Computed values

Crystal, Symmetry, Functional, Result
MgZnSe2, Pnma, r2SCAN+rVV10 shifted to the HSE06 gap, refractive index along the a axis at 589 nm 2.27; refractive index at 589 nm for light polarized along b 2.25; refractive index for 589 nm light polarised parallel to the c-axis 2.18
Li2UI6 (lithium uranium iodide), "P-31c, No. 163", r2SCAN+rVV10 shifted to the HSE06 gap, real part of the refractive index at 589 nm with the electric field perpendicular to c 2.14; refractive index for 589 nm light polarised parallel to the c-axis 2.10
HgGa2Se3S, "P1, No. 1", r2SCAN+rVV10 shifted to the HSE06 gap, refractive index at 32° from [001] at a wavelength of 589 nm 2.89; refractive index at 589 nm for light polarized at 44° to a 3.01; refractive index at 589 nm for light polarized at 46° to b 3.09
CsPbPS4, "Pnma, No. 62", r2SCAN+rVV10 shifted to the HSE06 gap, refractive index along the a axis at 589 nm 2.38; refractive index at 589 nm for light polarized along b 2.42; refractive index for 589 nm light polarised parallel to the c-axis 2.50